Calculated properties

CCSD(T) with measured sublimation enthalpies run on reaction WO2Cl2(g) + H2O(g) → W(s) + 3/2 O2(g) + 2 HCl(g) finished: reaction enthalpy at 298 K = 7.98 eV